DFT results

We ran PBEsol on r2SCAN geometries on La on Nb's site in NbAl3 (I4/mmm) (remark: not checked against measurements) and found that its solution energy of La relative to bulk La and bulk Nb is 2.69 eV.

We ran RPBE//rev-vdW-DF2 on the reaction Al(CH3CH(CH2)CH3)3* → Al(CH3CH(CH2)CH3)2* + CH3CH(CH2)CH3* on Al-terminated θ-CuAl2(001) precovered with 5.5 I per nm² (in-plane cell area 1.83 nm²) (remark: the surface itself rearranges; the layer rearranges into a higher form than its reference, and a lower one may exist; the search may have missed a lower arrangement of the layer; only an estimate, as no saddle converged) and found that its TS energy vs. gas-phase reactant is 2.10 eV.

When a supported nickel cluster of 5 atoms on uncovered CoSi<sub>2</sub>(111) (Si-Co-Si trilayer-terminated) (lowest-energy non-flat-lying structure) is calculated with r2SCAN+rVV10, the closest Ni···Ni contact within the cluster is 2.29 Å, the shortest distance to a surface Si atom is 2.25 Å, the Bader charge transfer from the cluster to the support (positive when the cluster loses electrons) is -0.31 e, the sum of the Hirshfeld spin moments of the cluster atoms is 3.5 Bohr magnetons and the cluster–support adhesion energy, E<sub>adh</sub> (gas-phase cluster fixed in the adsorbed geometry as reference, positive for binding) is 12.91 eV.

When a C atom (in C7H9; bonded to H and 2 C, and to Ir of the surface; one of 2 alike) of the adsorbed product of the step Ru(EtCp)2 → Ru(EtCp)* + EtCp* on Ir(111) with one fcc-bound O atom per four top-layer Ir atoms (2×2 periodicity) (at a coverage of 0.98/nm²) is calculated with r2SCAN+rVV10 (remark: the product may have lower forms), the d_C-H is 1.09 Å, the smallest bond length d(C–C) is 1.44 Å, the largest bonded C–C distance is 1.50 Å, the bond length between adsorbate C and surface Ir is 2.18 Å and the vertical distance above the highest heavy atom of the adsorbate-free surface is 1.0 Å.

When Re randomly substituted for Cu in cubic Cu (Fm-3m, #225) (12.0 defects per 100 lattice sites) is calculated with DFT (PBEsol), the typical d<sub>NN</sub>(Re–Re) is 2.45 Å, the typical interatomic distance from rhenium to the closest copper atom is 2.55 Å and the typical d<sub>NN</sub>(Cu–Cu) is 2.50 Å.

We ran HSE06 ΔSCF on an O atom (bonded to 2 Si at 1.62 to 1.65 Å with an angle of 137°; 3.8 Å from the defect's centre; 0.5 Å into the amorphous SiO2 from the interface) at a Si dangling bond (backed by three Si, a centre of the Pb family) (charge +1; 1.5 Å into the Si from the interface) in a stack of SiO2 on Si(111) (remark: atoms' shifts narrowly missed their lab check; one small model of the interface) and found that its ΔBE (O 1s, same atom, with defect minus without) is 0.36 eV.

When [Ba(C<sub>2</sub>H<sub>6</sub>O<sub>7</sub>P<sub>2</sub>)(H<sub>2</sub>O)<sub>7</sub>] dissolved in water (tricapped trigonal prismatic, singlet, ligand bound by 2 phosphoryl O, protonated at alcohol O and phosphoryl O ×2; ligand, in any protonation state: 1-hydroxyethane-1,1-diphosphonate) is calculated with B3LYP-D4/C-PCM with no outer waters, the O–H bond length for the most positively charged H is 0.973 Å, the zero-point vibrational energy is 712.4 kJ mol⁻¹ and the coordination number of the Ba center is 9.

When wurtzite ZnO with Li on 16.7% of the cation sites and Al on 16.7% of the cation sites (stress-free, one quasi-random Zn32Li8Al8O48 cell, lowest unconstrained path found for polarization reversal in 48 formula units) is calculated with DFT-LDA (remark: not checked against measurements), the activation barrier for ferroelectric switching is 46.1 meV per formula unit.